DFT results

r²SCAN predicts that cubic LiGaO2 (lithium gallium oxide) (#227) has a total magnetic moment per atom of 0.00 μB/atom.

r²SCAN+rVV10 predicts that rhombohedral PtY2Te2 (#166) has a mean atomic volume of 31.0 Å³/atom.